Simulation summary

interstitial Fe solute atom in hydrogenated amorphous silicon carbonitride SiCN:H (39% H), net charge +3, Fermi energy at midgap, cell average over ground-state sites by r2SCAN (remark: not checked against measurements; the glass is a bond-switching model; charge or spin leaves the guest in some cells; an electronic state is unsure; the glass settled further in some cells) -> solution energy referenced to bulk Fe 7.31 eV, dissolution energy with respect to a free Fe atom 2.68 eV
3C-SiC in F$\bar{4}$3m, #216, Zn atom occupying a Si lattice site (ZnSi), net spin moment: 3 μB for charge +1, 2 μB for charge 0 by HISS (remark: such values missed their lab check) -> classical (Franck-Condon) emission energy for radiative electron capture at charge +1 1.79 eV, E$_{opt}$ (vertical), electron photoionization to the conduction band from charge 0 2.61 eV, classical (Franck-Condon) emission energy for radiative hole capture at charge 0 0.14 eV, vertical photoionisation energy for hole release from charge state +1 0.96 eV
shorted metal-ferroelectric-metal structure of Pca2_1 HfO$_2$(001) with Mo(110) as top and bottom electrodes, 8 cation planes thick, bcc Mo strained to fit the film, abrupt single-domain model, polarization counted from cubic fluorite, with 1 O removed for each outermost cation at its top interface, polarized toward the top interface by PBEsol on r²SCAN+rVV10 geometries (remark: not checked against measurements; an energy is sensitive to the k-mesh; includes any change in the interface's reconstruction) -> uncorrected oxygen removal energy at the stoichiometric interface with respect to O$_2$ at 0 K 4.58 eV per O removed
amorphous In-Ga-Zn oxide (In:Ga:Zn = 2:1:3), O atom (bonded to 1 In and 3 Zn; 3.37 Å from the defect) at an O vacancy (charge +2; the missing O was bonded to 1 In, 1 Ga and 2 Zn; nearest metals Zn at 2.1 Å, Zn at 2.3 Å, In at 2.4 Å, Ga at 2.4 Å and Zn at 3.3 Å) by LAK on r²SCAN geometries (remark: such values missed their lab check; a learned potential made the glass) -> C_Q(¹⁷O) 2.47 MHz
non-crystalline Ga-Zn oxide of metal composition Ga:Zn = 5:1, O atom (bonded to 3 Ga; 3.02 Å from the defect) at an O vacancy with one H 2.4 Å away (charge -1; as H on metal; the missing O was bonded to 3 Ga; the metals nearest to the vacant site are Ga at 1.5 Å, Ga at 1.7 Å, Ga at 2.1 Å, Ga at 3.1 Å and Zn at 3.4 Å) by r2SCAN (remark: not checked against measurements; a learned potential made the glass; metals trap two of the electrons; without the cell's charged background, about 0.2 eV higher per unit of positive charge; with the core hole its sign may differ) -> O 1s XPS binding energy shift (initial-state approximation) referenced to the mean of all O sites in the defect-free film -0.48 eV, O 1s BE shift (initial state only, same atom, defective minus pristine) -0.31 eV
CH$_3$CH(CH$_3$)NC(CH$_2$)NC(CH$_3$)CH$_3$* → CH$_3$CH(CH$_3$)NC(CH$_2$)NC(CH$_2$)CH$_3$* + H*, Al/Cu-terminated η2-CuAl(001), axes b < c < a by rev-vdW-DF2 (remark: this method missed its lab check; the barrier may be far too high, as the path may not begin at the reactant's lowest pose) -> E$_a$ from the adsorbed reactant 0.80 eV
HfO2 in Pca21, C on O's site next to Si on Hf's site, charge +4, at a 4-fold site of O, C1 symmetry, local vibrational mode: the 3rd highest of 5 by r2SCAN (remark: its lab check passed, but had no case like this) -> harmonic wavenumber ν̃ 904 1/cm, wavenumber ν̃ in the harmonic approximation (Si-30 replacing Si-28 on the defect's Si site) 894 1/cm, harmonic vibrational frequency with ¹⁸O substituted for ¹⁶O at an O site 1.66 Å from the defect Si atom 890 1/cm
non-crystalline Ga-Zn oxide of metal composition Ga:Zn = 1:5, Zn atom (bonded to 4 O at 1.98 to 2.08 Å), sample 6, generated by quenching, no defect introduced by HSE06 on r²SCAN geometries (remark: such values missed their lab check; a learned potential made the glass) -> zinc-67 quadrupolar coupling C_Q -14.3 MHz
single Mo adatom on Pt(111) with both in-plane lattice constants reduced by 3% by transition-state theory on RPBE with r²SCAN+rVV10's prefactor (remark: not checked against measurements; functionals disagree on its spin) -> hop frequency per pathway in the easiest direction at 25 °C 1.4e+10 s⁻¹, hop frequency per pathway in the easiest direction at 100 °C 4e+10 s⁻¹
Ge, C at a substitutional site complexed with N at a substitutional site (CGe–NGe), at the measured lattice, charge 0, spin 1/2, about C3v symmetry, nucleus: Ge with 4 Ge at 2.44 to 2.45 Å, 6.4 Å from the atom with the most spin, mean of 3 alike by PBEsol on HSE06 geometries (remark: the isotropic part lacks core polarization) -> isotropic ⁷³Ge hyperfine constant -1.31 MHz, b(⁷³Ge) (hyperfine tensor with A∥ = a + 2b) -0.68 MHz
h-BN in P63/mmc, B on N's site next to N on B's site, at the measured lattice, charge +1, spin 1/2, about Cs symmetry, nucleus: B with 3 N at 1.37 to 1.45 Å, 1.45 Å from the atom with the most spin by HSE06 -> e²qQ/h for ¹¹B 3.71 MHz, η$_{EFG}$ 0.49, Voronoi atomic spin population ρ 0.016 electrons, PAW-sphere s spin population of the atom -0.002 electrons, atomic p spin population ρ$_p$ (PAW sphere) 0.004 electrons
the reaction SiCl3F* → SiCl2F* + Cl* on Si/Ti-terminated C54-TiSi2(131) (axes a < b < c) by harmonic transition-state theory on r²SCAN+rVV10//rev-vdW-DF2 (remark: the same calculation in rev-vdW-DF2 missed its lab check on barriers) -> log10(k$_f$/s⁻¹) at 200 °C 9.5, log10(k$_f$/s⁻¹) at 300 °C 10.0, log10(k$_f$/s⁻¹) at 400 °C 10.4, log10(k$_{rev}$/s⁻¹) at 300 °C, per site at unit coverages -10.7, log10 of the reactive sticking coefficient at 300 °C -0.2
Si, S at a substitutional site complexed with Ni at an interstitial site (S$_{\mathrm{Si}}$–Ni$_{\mathrm{i}}$), charge-state-specific ground-state geometry by r2SCAN -> lowest principal elastic dipole moment at charge 0 (positive sign: defect expands the lattice) -4.6 eV, middle principal value of the elastic dipole tensor P$_{ij}$ at q = 0 (positive = expands the crystal) -4.3 eV, largest principal value of the elastic dipole tensor in charge state 0 (positive for lattice expansion) 14.6 eV
interstitial O in amorphous In-Ga oxide (In:Ga = 3:1), mean over sites by HISS (remark: a learned potential made the glass; not checked against measurements; it may sooner change its charge at most sites; a lower hop is often missed) -> lowest single-hop barrier (charge 0, the O-O bond passes to another pair of O) 1.81 eV
gas-phase dissociative ionization e⁻ + ZrPh(OMe)3 → ZrPh(OMe)2⁺ (rearranged) + OCH3 + 2 e⁻ by PBE0-D3(BJ)//ωB97X-D3(BJ) (remark: not checked against measurements) -> E$_{th}$ (thermochemical, 0 K) 10.45 eV
niobium silicide (NbSi$_2$) in P6$_2$22, #180, Cr impurity, chemical-potential range limited by precipitation of the pure elements or by vacancies forming spontaneously, without other compounds as competing phases by PBEsol on r²SCAN geometries (remark: not checked against measurements) -> activation energy for interstitial diffusion at equilibrium under Nb-rich conditions, referenced to the most stable site 3.20 eV, activation energy for interstitial diffusion at equilibrium under Si-rich conditions, referenced to the most stable site 5.17 eV